Simulation summary

hexafluoroacetylacetone (enol) adsorbed on bare monoclinic HfO2(001) (coverage 0.95 per nm², reacted: split into C5HO2F6 (on Hf and O) and H (on O), 1 O-H bond opened) was studied in RPBE-D3//r²SCAN+rVV10 (remark: not checked against measurements; the surface is metastable, as it has a lower form; other products may be lower), where its reactive adsorption energy from the gas (negative if exothermic) equals -2.75 eV.
Within r²SCAN+rVV10, hexafluorobutadiene adsorbed on Si(100)-(2×1), with one F on each dimer atom (coverage 0.85 per nm², reacted: split into C4F5 (on Si) and F (on Si), 1 C-F bond opened) (remark: not checked against measurements; other products may be lower) is found to have a reactive adsorption energy from the gas (negative if exothermic) of -3.00 eV.